{"compound": "reaction TiO(CH3CH(CH3)O)* → Ti(CH3CH(CH3)O)* + O* on N/Ti-terminated TiN(100)", "method": "harmonic transition-state theory on optB88-vdW//rev-vdW-DF2", "remark": "the same calculation in rev-vdW-DF2 missed its lab check on barriers", "log10 of the forward rate constant in s⁻¹ at 200 °C": -15.4, "log10 of the forward rate constant in s⁻¹ at 300 °C": -10.4, "log10 of the forward rate constant in s⁻¹ at 400 °C": -6.9, "log10(k_rev/s⁻¹) at 300 °C, per site at unit coverages": 9.9}
{"compound": "surface step CHCCHCCHO* + O* → CHCCHCCO* + OH* on the (100) face of rhodium", "method": "RPBE//rev-vdW-DF2", "remark": "not checked against measurements", "reaction energy with each species adsorbed separately [eV]": -0.41}
{"compound": "GaP:Be (F-43m, N_Be = 7.7×10²⁰ cm⁻³, 3.12% of Ga sites)", "system": "neutral dopants in a periodic supercell, undoped r2SCAN lattice parameters, without SOC", "method": "HSE06 on r2SCAN geometries", "remark": "not checked against measurements", "doping-induced valence band edge shift (aligned at the host cores) [eV]": 0.080, "band-unfolding weight of the VBM state [%]": 99, "beryllium character of the valence band edge [%]": 0.6, "E_C(doped) − E_C(undoped) with the host cores aligned [eV]": 0.058, "CBM spectral weight [%]": 99, "Be contribution to the conduction band minimum [%]": 0.6}
{"compound": "the reaction Mo((CH3)3CN)2(N(CH3)2)2* → Mo((CH3)3CN)(N(CH3)2)2* + (CH3)3CN* on Mo(321) precovered with 7.8 O per nm²", "system": "1.67 nm² cell", "method": "RPBE//rev-vdW-DF2", "saddle-point energy with respect to the gaseous reactant [eV]": 1.73}
{"compound": "RhSi", "space_group": "Pnma", "system": "Sb on Si's site, rich limits set by the pure elements or spontaneous vacancies, ignoring other compounds", "method": "PBEsol on r2SCAN geometries", "remark": "not checked against measurements", "defect formation energy of dissolved Sb, Rh-rich chemical potentials, bulk Sb reference [eV]": -0.22, "defect formation energy of dissolved Sb, Si-rich chemical potentials, bulk Sb reference [eV]": 1.55}
{"compound": "β-Si₃N₄(0001) functionalized with NH₂ at 6.0/nm² and NH at 6.0/nm²", "system": "band of the antisymmetric C-H stretch of CH2 bonded to two C (one mode per cell) at the reacting site after the step N-H* + Ru(EtCp)(dmpd) → N-Ru(EtCp)* + Hdmpd (dmpd = 2,4-dimethylpentadienyl), A_cell = 1.5 nm²", "method": "GGA-PBEsol", "remark": "not checked against measurements; the product may have lower forms; rough, from few k-points", "per-cell infrared absorption intensity summed over x and y in the surface plane [km/mol]": 12}
{"compound": "zirconium disilicide", "space_group": "No. 63", "system": "interstitial ruthenium atom (Ruᵢ)", "method": "r²SCAN", "Ru Bader charge [e]": -2.01, "Ru magnetic moment [μ_B]": 0, "Ω_rel [Å³]": 17.1, "minimum Ru-Si distance [Å]": 2.29, "minimum Ru-Zr distance [Å]": 2.95}
{"compound": "amorphous Ga-Zn oxide (Ga:Zn = 2:1)", "system": "nearest metal to an H on metal at an O vacancy holding one H (charge -1; with two electrons trapped on metals)", "method": "HSE06 ΔSCF on r2SCAN geometries", "remark": "not checked against measurements; a learned potential made the glass; some sites may ionize in a larger cell; some sites include a lasting rearrangement of the glass", "Ga 2p ΔBE spread (1σ over the 20 selected sites that are Ga) [eV]": 0.39}
{"compound": "monoclinic hafnium(IV) oxide", "space_group": "No. 14", "system": "sulfur–vacancy defect pair (S_O–V_O), 3-fold Hf-coordinated O site (mean distance 2.08 Å) and 3-fold Hf-coordinated O site (mean distance 2.08 Å), total magnetic moment 1 μB for q = +1 and 0 μB for q = 0, metastable configuration for q = 0", "method": "HISS", "remark": "this method missed its lab check", "transition level ε(+/0) measured from the VBM [eV]": 5.13, "transition level ε(+/0) measured down from the CBM [eV]": 1.44}
{"compound": "SrHfO₃ perovskite (2 Nd_Sr + 1 Sr vacancy per 8 f.u.)", "system": "lowest-energy ordering sampled, stress-free Pm structure, pseudocubic axes labeled so that a ≤ b ≤ c", "method": "PBEsol on r2SCAN+rVV10 geometries", "remark": "this method missed its lab check", "high-frequency dielectric constant along a": 4.45, "high-frequency dielectric constant along b": 4.45, "ε_∞ (E ∥ c)": 4.52}
{"compound": "initially clean Si(111)-(2×2) adatom–rest-atom surface after adsorption of 11.7 F atoms per nm²", "system": "removal of one surface atom as SiF4(g), A = 1.53 nm² per surface cell", "method": "HSE06//r2SCAN+rVV10", "remark": "not checked against measurements; a rebuilt layer, which a real surface needn't reach; an upper bound", "lowest removal energy found among the sites, with any ligands supplied by the surface [eV]": 1.57}
{"compound": "α-cristobalite SiO2(101) with 4.9 single silanols per nm²", "system": "band of the Si-O stretch of OH bonded to Si (mixed with the bend of OH bonded to Si; motion of the slab's own bonds; one mode per cell) at the reacting site before the step O-Hf(OMe)3* + H2S → O-Hf(OMe)2(SH)* + MeOH (earlier: Hf(OMe)4 monomer binds at O-H and loses OMe as MeOH), 1.6 nm² cell", "method": "r2SCAN+rVV10", "remark": "such values missed their lab check in r2SCAN+rVV10", "harmonic frequency [cm⁻¹]": 999}
{"compound": "HfO₂ on InGaZnO₄ (both amorphous)", "system": "Hf atom (bonded to 8 O at 2.09 to 2.75 Å; 1.8 Å from the defect's centre; 1.2 Å into the amorphous HfO2 from the interface) at an O vacancy (charge +2; 1.9 Å into the amorphous HfO2 from the interface) in a stack", "method": "HSE", "remark": "one small model of the interface; includes a wider rearrangement of the stack; atoms move off their sites; the defect has rebonded away from its first site", "Hf IAO charge (ground state) [e]": 1.58}
{"compound": "unmodified silver (111)", "system": "ordered monolayer of the phosphonic acid C10H6F17O3P (R-PO(OH)2 → RPO3* + H2, R = 1H,1H,2H,2H-perfluorodecyl), molecular coverage 2.78 nm⁻², 1 per periodic cell", "method": "BEEF-vdW on rev-vdW-DF2 geometries", "remark": "not checked against measurements", "reaction energy per molecule relative to the uncoated surface and gas-phase molecules (negative = favorable) [eV]": -0.44, "bare-substrate work function [eV]": 4.65}
{"compound": "an adlayer of atomic Cu on Al/Cu-terminated θ-CuAl2(101)", "system": "1.41 nm² cell", "method": "optB88-vdW//rev-vdW-DF2", "remark": "not checked against measurements; the surface itself rearranges; at best metastable in rev-vdW-DF2; lies above a mixture of thinner and denser layers in rev-vdW-DF2; may be far too high, as forms that rebuild the surface were set aside", "ΔE_f per adsorbate at 14.9 nm^-2 vs. Cu(s), mean [eV]": 0.17, "ΔE_f per adsorbate at 21.3 nm^-2 vs. Cu(s), mean [eV]": 0.10}
{"compound": "amorphous In-Zn-O with In:Zn = 1:3", "system": "O atom (neighbours Zn at 1.97 Å (which has 4 O), Zn at 2.00 Å (4 O), Zn at 2.03 Å (4 O), Zn at 2.15 Å (4 O); 2.53 Å from the defect) at an O vacancy (charge +2; the missing O was bonded to 4 Zn; nearest metals Zn at 2.2 Å, Zn at 2.4 Å, Zn at 2.5 Å, Zn at 2.8 Å and Zn at 3.5 Å)", "method": "LAK with a full core hole on r2SCAN geometries", "remark": "such values missed their lab check; a learned potential made the glass", "defect-induced shift of the same atom's O K-edge onset [eV]": 0.01, "change in oxygen K-edge X-ray absorption centroid energy from that of the same atom without the defect [eV]": -0.04}